Calculated properties

At the HSE12 level, ScPtRhIn (space group F-43m) shows a lowest optical phonon at the zone centre (negative if imaginary) of 101.2 cm⁻¹.
At the r2SCAN level, W4Mo (space group Fmmm) (+1.6% [010] uniaxial strain) shows a lowest optical phonon at the zone centre (negative if imaginary) of 82.17 cm⁻¹.
At the r2SCAN level, Cd2Hg2ZnS5 (space group Cm) shows a lowest optical phonon at the zone centre (negative if imaginary) of 22.22 cm⁻¹.
According to PET-OMat-S (machine-learned potential), Mg2Zn3S4Se (space group Imm2) has a lowest optical phonon at the zone centre (negative if imaginary) of 51.56 cm⁻¹, a mean lattice thermal conductivity at 300 K of 10.35 W/(m K) and a mean lattice thermal conductivity at 300 K with a single isotope of each element of 10.71 W/(m K).
At the PBEsol level, Nb2HfC3 (space group Immm) shows a lowest optical phonon at the zone centre (negative if imaginary) of 171.4 cm⁻¹, an electron-phonon coupling constant λ of 0.592 and an electrons' mean free path at 300 K of 5.494 nm.
At the LDA level, chalcopyrite MgSiAs2 shows a lowest optical phonon at the zone centre (negative if imaginary) of 72.49 cm⁻¹.
According to PBEsol, ZnSiN2 (space group R-3m) (+0.8% [0001] uniaxial strain) has a lowest optical phonon at the zone centre (negative if imaginary) of 83.47 cm⁻¹, a mean lattice thermal conductivity at 300 K of 11.81 W/(m K), a lattice thermal conductivity across the c axis at 300 K of 15.37 W/(m K) and a mean lattice thermal conductivity at 300 K with a single isotope of each element of 12.04 W/(m K).
According to r2SCAN+D3(BJ), Sn3S5Se (space group Cm) has a lowest optical phonon at the zone centre (negative if imaginary) of 55.04 cm⁻¹.